Calculations on CdGaNaO4Zn (I-4) with RPA@r2SCAN (remark: doubtful: the k-mesh, or the interpolation on it, may be too coarse) yield a ΔEf of -1.79 eV per atom.
With SevenNet-0 (machine-learned potential), we obtain for AlPtZr (P-62m) a ΔEf of -1.06 eV per atom.
Calculations on MoN2Ta (Cmc21) with LDA yield a ΔEf of -1.17 eV per atom.
With r2SCAN, we obtain for Ba2NbO6Rh (Fm-3m) a ΔEf of -2.72 eV per atom.
Calculations on GePdS3 (C2/m) with optB88-vdW yield a ΔEf of -0.50 eV per atom.
With r2SCAN+rVV10, we obtain for AlIn5Sb6 (P3m1) a ΔEf of -0.18 eV per atom.
With MACE-MPA-0 (machine-learned potential), we obtain for CuHfNbRu (Pmmm) a ΔEf of -0.21 eV per atom.
Calculations on HfMgO3 (R-3) with SevenNet-l3i5 (machine-learned potential) yield a ΔEf of -3.18 eV per atom.
Calculations on In6AlP4As3 (R3m) with PBEsol yield a ΔEf of -0.23 eV per atom.
With PBEsol+D3(BJ), we obtain for Zn4S2SeTe (Pm) a ΔEf of -0.61 eV per atom.
With mBEEF, we obtain for S6SnZr2 (C2/m) (remark: doubtful: it includes the strain energy of another functional's geometry) a ΔEf of -1.25 eV per atom.
With PBEsol, we obtain for Cu2MgSi2Y (P-3m1) a ΔEf of -0.50 eV per atom.
Calculations on SrCdWMoO8 (I-4) with PBEsol yield a ΔEf of -2.22 eV per atom.
With optB86b-vdW, we obtain for ordered CsSnP0.5Sb0.5 (P3m1) (remark: doubtful: it includes the strain energy of another functional's geometry) a ΔEf of -0.38 eV per atom.
Calculations on C2InSnV4 (P-6m2) with r2SCAN+SOC yield a ΔEf of -0.43 eV per atom.
Calculations on NbNiPd (I4mm) with HSE06 yield a ΔEf of -0.34 eV per atom.
With r2SCAN+D3(BJ), we obtain for AlBPSb (P3m1) a ΔEf of -0.15 eV per atom.
Calculations on Hf2S2Te4Zr (C2/m) with HSE06+D3(BJ) (remark: doubtful: it includes the strain energy of another functional's geometry) yield a ΔEf of -1.27 eV per atom.
With SevenNet-l3i5 (machine-learned potential), we obtain for Ir3MgV2 (P4/mmm) a ΔEf of -0.57 eV per atom.
Calculations on Ga5Ti3 (Pmmm) with PET-MAD-S 1.6 (machine-learned potential) yield a ΔEf of -0.49 eV per atom.
Calculations on Cu2HgSiSe2Te2 (Fmm2) with PET-MAD-S 1.6 (machine-learned potential) yield a ΔEf of -0.24 eV per atom.
With r2SCAN, we obtain for AlAu5Cd (P4/mmm) a ΔEf of -0.24 eV per atom.
Calculations on BaCu2Si (R-3m) with MACE-MPA-0 (machine-learned potential) yield a ΔEf of -0.27 eV per atom.
With vdW-DF2, we obtain for SrSn4Se2S3 (Immm) a ΔEf of -0.89 eV per atom.
With HSE06, we obtain for NPdV3 (Pm-3m) a ΔEf of -0.67 eV per atom.
With LDA, we obtain for ordered In0.5Ga1.5Se2Te (Cm) (remark: doubtful: it includes the strain energy of another functional's geometry) a ΔEf of -0.40 eV per atom.
With r2SCAN, we obtain for Zr2TiAg (P4/mmm) a ΔEf of -0.06 eV per atom.
With rev-vdW-DF2, we obtain for LaTi2Zn (P4mm) (remark: doubtful: it includes the strain energy of another functional's geometry) a ΔEf of 0.05 eV per atom.
With HSE06, we obtain for Ce2NBi (P4/nmm) a ΔEf of -1.61 eV per atom.
Calculations on CaHg2 (Imma) with PBEsol yield a ΔEf of -0.55 eV per atom. In experiments on CaHg2 (phase not stated), the formation enthalpy is -169 kJ/mol (298 K, Knudsen effusion mass spectrometry).
With MACE-MPA-0 (machine-learned potential), we obtain for ordered Hf0.5Zr0.5TaGe (I4mm) a ΔEf of -0.59 eV per atom.
With SevenNet-0 (machine-learned potential), we obtain for HgLi2S3SeSi (Cm) a ΔEf of -0.81 eV per atom.